1. GeSb3O6 (P21): r²SCAN+rVV10 G 28 GPa, Young's modulus 67 GPa
2. CdGa4ON4 (P3m1, no. 156): DFT-r2SCAN magnetization M 0.0 Bohr magnetons per atom
3. LuZnHfN3 (R3m, no. 160): r²SCAN+rVV10 ρ 10.31 g/cc, E_hull (compound itself excluded from the hull) -16 meV atom⁻¹, cohesive energy per atom 6.11 eV/atom
4. zinc monoxide (P6_3mc, no. 186): DFT-r2SCAN ρ 5.73 g/cc, E_hull (compound itself excluded from the hull) -966 meV atom⁻¹, cohesive energy per atom 3.79 eV/atom [lab value: ZnO (wurtzite, P63mc): cohesive energy 3.76 eV per atom; ZnO (zincite, P63mc): density 5.606 g/cm³]
5. GeAs2Te4 (R-3m, no. 166): DFT-HSE06 calculated Eg^dir 0.72 eV
6. Mg4BeSi10O25 (P2/c, no. 13): DFT-r2SCAN E_form -3.0 eV/atom
7. Mg2AlSiB4 (P-6m2, no. 187): DFT-r2SCAN incompressibility 138 GPa
8. LiMoOBr2F3(1-20) surface (P-1, no. 2): r²SCAN+rVV10 surface energy σ 0.2 J/m2
9. Mg2MnTi3O8 (R3m, no. 160): DFT-r2SCAN incompressibility 172 GPa
10. HfWTe2 (P21/m): vdW-DF3-opt2 average volume per atom 25 Å³/atom
11. Ti2NbO (Cmmm, no. 65): r²SCAN+rVV10 incompressibility 185 GPa
12. Cs2Rb3KTa2O8(10-11) surface (R3, no. 146): DFT-r2SCAN (remark: perhaps lowered by a distortion) surface energy σ 0.3 J/m2